DFT results

Compound, Space group, Method, Result
monoclinic Ni3CoSe8, C2/m, r2SCAN+rVV10, "monolayer thickness t (top to bottom atomic plane) 2.61 Å; strain ε of the layer when freed from the bulk -3.3 %; interlayer d-spacing of the bulk 5.01 Å; d_min (interlayer, atom to atom) 3.25 Å"
monoclinic diindium triselenide, C2/m, r2SCAN+rVV10, "monolayer thickness t (top to bottom atomic plane) 9.16 Å; interlayer d-spacing of the bulk 10.61 Å; d_min (interlayer, atom to atom) 3.71 Å"
monoclinic C2H3KS3, P2_1/c, r2SCAN+rVV10, "monolayer thickness t (top to bottom atomic plane) 9.21 Å; interlayer d-spacing of the bulk 7.55 Å; d_min (interlayer, atom to atom) 2.62 Å"
rhombohedral La4Ir2Ag, R-3m, r2SCAN+rVV10, "monolayer thickness t (top to bottom atomic plane) 10.26 Å; strain ε of the layer when freed from the bulk 0.2 %; interlayer d-spacing of the bulk 13.86 Å; d_min (interlayer, atom to atom) 4.34 Å"
ThICl, P21/m, r2SCAN+rVV10, "monolayer thickness t (top to bottom atomic plane) 4.74 Å; strain ε of the layer when freed from the bulk 0.0 %; interlayer d-spacing of the bulk 7.90 Å; d_min (interlayer, atom to atom) 3.84 Å"
tetragonal vanadium oxyphosphate, P4/n, r2SCAN+rVV10, "monolayer thickness t (top to bottom atomic plane) 2.15 Å; strain ε of the layer when freed from the bulk -0.2 %; interlayer d-spacing of the bulk 4.16 Å; d_min (interlayer, atom to atom) 2.59 Å"
monoclinic magnesium tungsten oxide, C2/c, r2SCAN+rVV10, "monolayer thickness t (top to bottom atomic plane) 4.40 Å; interlayer d-spacing of the bulk 6.00 Å; d_min (interlayer, atom to atom) 2.82 Å"
trigonal phosphorus, P-3m1, r2SCAN+rVV10, "monolayer thickness t (top to bottom atomic plane) 1.23 Å; strain ε of the layer when freed from the bulk -0.2 %; interlayer d-spacing of the bulk 4.66 Å; d_min (interlayer, atom to atom) 3.92 Å"
AgMnP2Se6, C2, r2SCAN+rVV10, "monolayer thickness t (top to bottom atomic plane) 3.51 Å; interlayer d-spacing of the bulk 6.73 Å; d_min (interlayer, atom to atom) 3.84 Å"
monoclinic MgV2Cl6, C2/m, r2SCAN+U+rVV10, "monolayer thickness t (top to bottom atomic plane) 2.78 Å; strain ε of the layer when freed from the bulk 0.0 %; interlayer d-spacing of the bulk 5.80 Å; d_min (interlayer, atom to atom) 3.68 Å"
monoclinic C10H18N2O6Zn2, P2_1/c, r2SCAN+rVV10, "monolayer thickness t (top to bottom atomic plane) 7.95 Å; interlayer d-spacing of the bulk 7.21 Å; d_min (interlayer, atom to atom) 1.70 Å"
tetragonal Y2Ti2O5Te2, I4/mmm, r2SCAN+rVV10, "monolayer thickness t (top to bottom atomic plane) 10.33 Å; strain ε of the layer when freed from the bulk 0.0 %; interlayer d-spacing of the bulk 13.38 Å; d_min (interlayer, atom to atom) 4.09 Å"
C20H12FeN8Pd, P-1, r2SCAN+rVV10, "monolayer thickness t (top to bottom atomic plane) 14.37 Å; interlayer d-spacing of the bulk 9.06 Å; d_min (interlayer, atom to atom) 2.58 Å"
orthorhombic SbTe2, Cmce, r2SCAN+rVV10, "monolayer thickness t (top to bottom atomic plane) 3.64 Å; interlayer d-spacing of the bulk 6.10 Å; d_min (interlayer, atom to atom) 3.37 Å"
trigonal Mo3SCl7, P3m1, r2SCAN+U+rVV10, "monolayer thickness t (top to bottom atomic plane) 2.89 Å; strain ε of the layer when freed from the bulk 0.0 %; interlayer d-spacing of the bulk 5.82 Å; d_min (interlayer, atom to atom) 3.59 Å"
orthorhombic niobium triselenide, Cmcm, r2SCAN+rVV10, "monolayer thickness t (top to bottom atomic plane) 6.16 Å; interlayer d-spacing of the bulk 9.38 Å; d_min (interlayer, atom to atom) 3.68 Å"